DFT results

With DFT-HSE06, we obtain for LaZn3 (Pmmn) (remark: without LO-TO splitting) a highest-frequency Γ mode without LO–TO splitting of 200 cm-1.
With PET-MAD-S 1.6 (machine-learned potential), we obtain for HfZr2MoN4 (P-6m2) (remark: without LO-TO splitting) a highest-frequency Γ mode without LO–TO splitting of 644 cm-1.
Calculations on Al3AsSb2 (P3m1) (1 GPa) with DFT-PBEsol (remark: without LO-TO splitting) yield a highest-frequency Γ mode without LO–TO splitting of 360 cm-1.
With HISS+SOC, we obtain for ReO3-type tungsten(VI) oxide (remark: without LO-TO splitting) a highest-frequency Γ mode without LO–TO splitting of 601 cm-1.